SevenNet-l3i5+D3(BJ) (machine-learned potential) predicts that P-site As (site 2 of 3) in CuSi₂P₃ (space group #9) (1-in-18 replacement) has a ΔE_sub of 0.45 eV.
DFT-r2SCAN predicts that B-site Se in AlB2-type YB₂ (1-in-36 replacement) has a ΔE_sub of -0.02 eV.
DFT-PBEsol gives Fe substituting for Ta (12-fold site) in Ta3B2 (space group P4/mbm) (1 in 18) a ΔE_sub of 0.53 eV.
r²SCAN-L predicts that Zn-site Hg (next to 4 Ta and 8 Zn) in TaCuZn₂ (space group #99) (1-in-16 replacement) (remark: doubtful: it includes the strain energy of another functional's geometry) has a ΔE_sub of 0.98 eV.
TM predicts that Ta-site Sb in TaSn₃S₇Se (space group #156) (1-in-4 replacement) (remark: doubtful: it includes the strain energy of another functional's geometry) has a ΔE_sub of 1.52 eV.
DFT-HSE06 gives Y-site Pb in Y₂AsSb (space group #166) (1-in-14 replacement) (remark: doubtful: it includes the strain energy of another functional's geometry) a ΔE_sub of 4.02 eV.
DFT (LDA) predicts that N-site O in Al₂NP (space group #115) (1-in-8 replacement) (remark: doubtful: it includes the strain energy of another functional's geometry) has a ΔE_sub of -2.19 eV.
r²SCAN+rVV10 predicts that Pt-site Cd in 1T-PtSe₂ (1-in-9 replacement) (remark: doubtful: it includes the strain energy of another functional's geometry) has a ΔE_sub of 0.79 eV.
DFT-HSE06 predicts that Ta-site Mo in Hf₂Ta₂CN₃ (space group #164) (1-in-8 replacement) has a ΔE_sub of 1.53 eV.
PET-MAD-S 1.6 (machine-learned potential) gives B-site F in Pt₂B (space group #194) (1-in-8 replacement) a ΔE_sub of 0.94 eV.
DFT-PBEsol gives In-site Zn (next to 4 As) in In₃Ga₃As₅Sb (space group #25) (1-in-6 replacement) (remark: doubtful) a ΔE_sub of 0.34 eV.
PET-OMat-S (machine-learned potential) predicts that Mg-site Cd (site 2 of 3) in Mg₆LaCu₂ (space group #123) (1-in-24 replacement) has a ΔE_sub of -0.37 eV.
SevenNet-l3i5 (machine-learned potential) gives Ga-site Pb in Heusler MnRu₂Ga (1-in-8 replacement) (remark: not the ground state) a ΔE_sub of 1.96 eV.
DFT-r2SCAN predicts that Mg-site Ni in anti-bixbyite Mg₃N₂ (1-in-24 replacement) has a ΔE_sub of 2.60 eV.
BLYP+D3(BJ) gives P-site Te in In₅P₂As₃ (space group #5) (1-in-6 replacement) (remark: doubtful: it includes the strain energy of another functional's geometry) a ΔE_sub of 0.58 eV.
DFT-r2SCAN predicts that Mg-site Bi in MgMoN₂ (space group #194) (1-in-8 replacement) has a ΔE_sub of 8.54 eV.